{"formula": "PbMgCdSn2S5", "sg": "Amm2, no. 38", "xc": "r2SCAN", "remark": "doubtful: it includes the strain energy of another functional's geometry", "energy relative to the I4mm ordering with 40% unlike pairs [meV/atom]": -1.861}